Calculated properties

MS2 gives magnesium dicarbide in P4$_2$/mnm a V/N of 12.6 Å³/atom.
DFT-HSE06 gives ordered WAl$_{0.5}$In$_{0.5}$S$_4$ in C2/m (C2/m ordering, 100% unlike pairs) an E − E(Cm ordering) of -2.207 meV per atom.